Computed values

At the r²SCAN, from the elastic constants level, CsFrSe2 in Imm2 shows a longitudinal sound speed of a polycrystal of 1.88 km/s, a shear sound speed of a polycrystal of 0.82 km/s and a Debye temperature from the elastic constants of 72 K. At the DD-r²SCANH with spin-orbit coupling level, Ga2Se4Sr in I422 shows an excess of the least direct gap over the band gap by DD-r2SCANH of 0.30 eV.